La2Pd3AgGe4 in P-4m2, neutral Ge-on-Pd antisite (5-fold site), 30-atom cell by r²SCAN → DOS within ~0.4 eV of E_F 0.413 states/eV per atom
ScCu2Si in Cmcm, No. 63, (001)-oriented surface, t_film = 12.6 Å by HSE06 (remark: doubtful: it includes the strain energy of another functional's geometry) → surface energy 1.58 J/m2
FeCoHfSi2 in I-4m2, No. 119 by GGA-PBEsol → lowest zone-centre optic mode frequency (negative when imaginary) 130.6 cm^-1
NaCl-type CeN, (110)-oriented surface, t_film = 3.5 Å by r²SCAN (remark: doubtful: two programs disagree under PBEsol) → DOS within ~0.2 eV of E_F 4.007 states/eV per atom
rock-salt AgBr in Fm-3m, O substituting for Br, 1 in 16 by GGA-PBEsol → ΔE_sub 1.37 eV
Fe2P2O7 in C2/m, (010) surface, 12.0 Å film by GGA-PBEsol → electron affinity (EA) 4.54 eV
AgCu9 in C2/m, No. 12, (010)-oriented surface, t_film = 7.2 Å by EAM (force field) → surface energy 1.27 J/m2
TiV2Si6 in C222 by SevenNet-l3i5 (machine-learned potential) → lowest zone-centre optic mode frequency (negative when imaginary) 110.9 cm^-1
anti-ThCr2Si2-type La2BiO2, Li dopant on a Bi site, substitution level 1/5 by PET-MAD-S 1.6 (machine-learned potential) → ΔE_sub 0.53 eV
SrCaNI in R-3m by GGA-PBEsol → elastic modulus C33 92.12 GPa, elastic modulus C44 27.33 GPa, ν (Hill average) 0.248, isotropic aggregate V_P 4.446 km/s, v_t (polycrystal) 2.574 km/s, elastic-constant Debye temperature T_D 295.0 K
Ca2NiWO6 in P21/c, No. 14, (010)-oriented surface, t_film = 11.0 Å by r2SCAN+rVV10 → electron affinity (EA) 3.97 eV
Tl2CrFeF6 in I4/mmm by vdW-DF-C09 → maximum atom-resolved spin moment 3.668 Bohr magnetons
TiNb2Ru3 in P-3m1, No. 164, (11-20)-oriented surface, t_film = 6.6 Å by AM05 → DOS within ~0.2 eV of E_F 0.748 states/eV per atom
M-YTaO4 in C2/c, Bi substituting for Y, 1 in 8 by GGA-PBEsol → ΔE_sub 6.56 eV
Al2Se5 in C2/m, No. 12, 2D slab, 2 layers thick by HSE06+D3 → electron affinity (EA) 3.65 eV
Ag4GeSb3Te8 in R-3m, neutral Ag vacancy (site 2 of 2), 32-atom cell by HISS → DOS within ~0.4 eV of E_F 0.280 states/eV per atom